{"compound": "YCu2Er", "space_group": "Fm-3m, No. 225", "method": "SevenNet-l3i5 (machine-learned potential)", "shear modulus (Hill average) [GPa]": 24.88, "Young's modulus (Hill average) [GPa]": 66.88, "elastic constant C11 [GPa]": 106.8, "elastic constant C12 [GPa]": 53.78, "elastic constant C44 [GPa]": 23.84, "Poisson's ratio (Hill average)": 0.344}
{"compound": "Mg2TiSiO6", "space_group": "Cm, No. 8", "method": "AM05", "shear modulus (Hill average) [GPa]": 61.35, "Young's modulus (Hill average) [GPa]": 155.7, "Poisson's ratio (Hill average)": 0.269, "longitudinal speed of sound in a polycrystal [km/s]": 7.627, "transverse speed of sound in a polycrystal [km/s]": 4.290}
{"compound": "RuScAl2O6", "space_group": "R3, No. 146", "method": "SevenNet-0 (machine-learned potential)", "shear modulus (Hill average) [GPa]": 70.82, "Young's modulus (Hill average) [GPa]": 187.3, "elastic constant C11 [GPa]": 308.5, "elastic constant C12 [GPa]": 171.5, "elastic constant C13 [GPa]": 115.7, "elastic constant C33 [GPa]": 214.2}
{"compound": "SiGe", "space_group": "R-3m", "method": "GFN1-xTB (tight binding)", "shear modulus (Hill average) [GPa]": 40.04, "Young's modulus (Hill average) [GPa]": 102.6, "elastic constant C11 [GPa]": 136.9, "elastic constant C12 [GPa]": 53.18, "elastic constant C13 [GPa]": 44.99, "elastic constant C33 [GPa]": 144.0}
{"compound": "fcc silver", "method": "SevenNet-l3i5 (machine-learned potential)", "shear modulus (Hill average) [GPa]": 21.59, "Young's modulus (Hill average) [GPa]": 60.13, "elastic constant C11 [GPa]": 111.1, "elastic constant C12 [GPa]": 84.26, "elastic constant C44 [GPa]": 29.72, "experiment": "shear modulus = 30 GPa (bulk), Young's modulus = 75.8 GPa (298 K), C11 = 124 GPa (A1, single crystal, 298 K, adiabatic), C12 = 89.7 GPa (single crystal, 293 K, isothermal), C44 = 46.1 GPa (single crystal)"}
{"compound": "Cs2InSbBr6", "space_group": "Fm-3m", "method": "DFT-PBEsol", "remark": "doubtful", "shear modulus (Hill average) [GPa]": 7.15, "Young's modulus (Hill average) [GPa]": 19.03, "elastic constant C11 [GPa]": 42.50, "elastic constant C12 [GPa]": 6.98, "elastic constant C44 [GPa]": 3.47, "Poisson's ratio (Hill average)": 0.332}
{"compound": "Li2PtO2", "space_group": "Immm, No. 71", "method": "rev-vdW-DF2", "shear modulus (Hill average) [GPa]": 45.62, "Young's modulus (Hill average) [GPa]": 117.5, "Poisson's ratio (Hill average)": 0.288, "longitudinal speed of sound in a polycrystal [km/s]": 4.536, "transverse speed of sound in a polycrystal [km/s]": 2.476}
{"compound": "cubic GeTiO3", "method": "DFT-PBE", "shear modulus (Hill average) [GPa]": 83.64, "Young's modulus (Hill average) [GPa]": 217.6, "elastic constant C11 [GPa]": 310.5, "elastic constant C12 [GPa]": 117.4, "elastic constant C44 [GPa]": 75.99}
{"compound": "InGa2AlSb4", "space_group": "P1, No. 1", "system": "P1 order with 67% unlike pairs", "method": "MACE-MPA-0 (machine-learned potential)", "shear modulus (Hill average) [GPa]": 23.01, "Young's modulus (Hill average) [GPa]": 59.40, "highest zone-centre vibration of the computed cell [cm⁻¹]": 291.6, "energy relative to the Cm order [meV/atom]": 0.181, "Poisson's ratio (Hill average)": 0.291, "Vickers hardness (empirical estimate) [GPa]": 3.474}
{"compound": "TaNb5C3N3", "space_group": "Cm", "method": "SevenNet-0 (machine-learned potential)", "shear modulus (Hill average) [GPa]": 113.0, "Young's modulus (Hill average) [GPa]": 300.7}
{"compound": "CuTa", "space_group": "Pm-3m", "method": "PET-OMat-S (machine-learned potential)", "shear modulus (Hill average) [GPa]": 25.24, "Young's modulus (Hill average) [GPa]": 72.42, "elastic constant C11 [GPa]": 188.3, "elastic constant C12 [GPa]": 183.2, "elastic constant C44 [GPa]": 72.28, "Poisson's ratio (Hill average)": 0.435}
{"compound": "Hf4Zr3Mn", "space_group": "Pmm2, No. 25", "method": "MACE-MPA-0 (machine-learned potential)", "shear modulus (Hill average) [GPa]": 32.66, "Young's modulus (Hill average) [GPa]": 85.92}
{"compound": "CdPb3SeTe3", "space_group": "P4/mmm, No. 123", "method": "PET-OMat-S (machine-learned potential)", "shear modulus (Hill average) [GPa]": 19.73, "Young's modulus (Hill average) [GPa]": 50.76, "elastic constant C11 [GPa]": 94.56, "elastic constant C12 [GPa]": 14.92, "elastic constant C13 [GPa]": 12.13, "elastic constant C33 [GPa]": 88.98}
{"compound": "Ca2FeH6", "space_group": "Fm-3m", "method": "DFT-PBEsol", "shear modulus (Hill average) [GPa]": 46.89, "Young's modulus (Hill average) [GPa]": 112.8, "elastic constant C11 [GPa]": 138.4, "elastic constant C12 [GPa]": 25.57, "elastic constant C44 [GPa]": 41.44}
{"compound": "SnSi3", "space_group": "P-4m2, No. 115", "system": "on the lattice of GeSi3", "method": "DFT-PBE", "shear modulus (Hill average) [GPa]": 43.48, "Young's modulus (Hill average) [GPa]": 115.9, "elastic constant C11 [GPa]": 183.5, "elastic constant C12 [GPa]": 69.64, "elastic constant C13 [GPa]": 94.42, "elastic constant C33 [GPa]": 155.7}
{"compound": "NdSH", "space_group": "P4/nmm, No. 129", "method": "SevenNet-0 (machine-learned potential)", "shear modulus (Hill average) [GPa]": 41.91, "Young's modulus (Hill average) [GPa]": 108.8, "elastic constant C11 [GPa]": 159.3, "elastic constant C12 [GPa]": 68.26, "elastic constant C13 [GPa]": 67.44, "elastic constant C33 [GPa]": 104.4}
{"compound": "Al2SeS", "space_group": "P-6m2", "method": "PET-MAD-S 1.6+D3(BJ) (machine-learned potential)", "shear modulus (Hill average) [GPa]": 24.85, "Young's modulus (Hill average) [GPa]": 62.37, "elastic constant C11 [GPa]": 112.3, "elastic constant C12 [GPa]": 32.15, "elastic constant C13 [GPa]": 11.88, "elastic constant C33 [GPa]": 65.29}
{"compound": "Zr2Ir3Pt3B2", "space_group": "P4mm", "method": "MACE-MPA-0 (machine-learned potential)", "remark": "doubtful: it relaxed to a cell whose proportions differ from the given one's by over 8%", "shear modulus (Hill average) [GPa]": 41.02, "Young's modulus (Hill average) [GPa]": 116.0, "elastic constant C11 [GPa]": 264.6, "elastic constant C12 [GPa]": 194.7, "elastic constant C13 [GPa]": 205.6, "elastic constant C33 [GPa]": 264.6}
{"compound": "Zn3S2Se", "space_group": "Imm2, No. 44", "method": "PET-OMat-S (machine-learned potential)", "shear modulus (Hill average) [GPa]": 31.52, "Young's modulus (Hill average) [GPa]": 81.23, "Poisson's ratio (Hill average)": 0.288, "longitudinal speed of sound in a polycrystal [km/s]": 4.902, "transverse speed of sound in a polycrystal [km/s]": 2.673, "elastic Debye temperature [K]": 320.3}
{"compound": "iron disulfide (FeS2)", "space_group": "Pnnm, No. 58", "system": "on the lattice of FeSe2", "method": "DFT-PBEsol", "shear modulus (Hill average) [GPa]": 77.87, "Young's modulus (Hill average) [GPa]": 157.2, "Poisson's ratio (Hill average)": 0.009, "longitudinal speed of sound in a polycrystal [km/s]": 6.139, "transverse speed of sound in a polycrystal [km/s]": 4.320, "experiment": "unstrained FeS2 (pyrite, Pa-3): shear modulus = 125.7 GPa (298 K, isotropic average), Young's modulus = 286.8 GPa (298 K, average value), Poisson's ratio = 0.16 (isotropic mean value for mineral), longitudinal speed of sound = 8.021 km/s, transverse speed of sound = 5.166 km/s"}
{"compound": "α-Ti3Au", "space_group": "Pm-3m", "method": "EAM (force field)", "shear modulus (Hill average) [GPa]": 27.71, "Young's modulus (Hill average) [GPa]": 76.50, "elastic constant C11 [GPa]": 123.9, "elastic constant C12 [GPa]": 98.30, "elastic constant C44 [GPa]": 46.18, "Poisson's ratio (Hill average)": 0.381}
{"compound": "Ge3Si", "space_group": "P-4m2", "method": "MACE-MPA-0 (machine-learned potential)", "shear modulus (Hill average) [GPa]": 43.50, "Young's modulus (Hill average) [GPa]": 109.7, "elastic constant C11 [GPa]": 142.6, "elastic constant C12 [GPa]": 31.04, "elastic constant C13 [GPa]": 55.99, "elastic constant C33 [GPa]": 116.2}
{"compound": "SrAg4PbO4", "space_group": "C2, No. 5", "method": "MACE-MPA-0 (machine-learned potential)", "shear modulus (Hill average) [GPa]": 11.13, "Young's modulus (Hill average) [GPa]": 30.21, "Poisson's ratio (Hill average)": 0.357, "longitudinal speed of sound in a polycrystal [km/s]": 2.689, "transverse speed of sound in a polycrystal [km/s]": 1.269, "elastic Debye temperature [K]": 159.4}
{"compound": "Li2TaSbO6", "space_group": "R3, No. 146", "method": "MACE-MPA-0 (machine-learned potential)", "shear modulus (Hill average) [GPa]": 92.90, "Young's modulus (Hill average) [GPa]": 222.7, "elastic constant C11 [GPa]": 227.5, "elastic constant C12 [GPa]": 39.40, "elastic constant C13 [GPa]": 83.10, "elastic constant C33 [GPa]": 253.6}